Simulation summary

[harmonic transition-state theory on r²SCAN+rVV10//rev-vdW-DF2] the reaction HI* → H* + I* on Ru(0001) precovered with 1.9 chd per nm², 1.59 nm² cell, chd: 1,3-cyclohexadiene (remark: the same calculation in rev-vdW-DF2 missed its lab check on clean surfaces' barriers; any barrier to entering the layer is left out; the saddle is mainly another motion than the bond's breaking): log10 of the unblocked reaction probability per gas-surface encounter at 300 °C (no blocking by the layer) = 0.0
[harmonic transition-state theory on r²SCAN+rVV10//rev-vdW-DF2] the reaction Mo(CH2CHCH2)Cp(CO)2* → Mo(CH2CCH2)Cp(CO)2* + H* on Mo(321) precovered with 1.8 (Cp) per nm², 1.67 nm² cell (remark: the same calculation in rev-vdW-DF2 missed its lab check on clean surfaces' barriers; may be too fast, as any rise to the separated fragments isn't counted): log10 of the unblocked reaction probability per gas-surface encounter at 300 °C (no blocking by the layer) = 0.0